Simulation summary

When the etch step (*Si)SiCl3 + Br(g) → *Si• + SiBrCl3(g) (Br• breaking the last Si-Si back bond; once the site has reacted with 2 Cl2) on Si(100)(2×1)-Cl, one Cl atop each dimer atom (surface area of 1.18 nm² per cell) is calculated with HSE06-D3(BJ)//r2SCAN+rVV10 (remark: not checked against measurements; includes the strain of a crowded layer; its electronic state is in doubt), the product desorption energy is 0.41 eV. We ran HSE06-D3(BJ)//r2SCAN+rVV10 on the etch step (*O)SiF3 + ClF3(g) → *OClF2 + SiF4(g) (ClF3 breaking the last Si-O back bond; once the site has reacted with 2 HF) on α-cristobalite SiO2(101) with 4.9 single silanols per nm² (1.63 nm² cell) (remark: not checked against measurements; a better way to the gas may need less) and found that its desorption energy of the gas-phase product is 0.21 eV.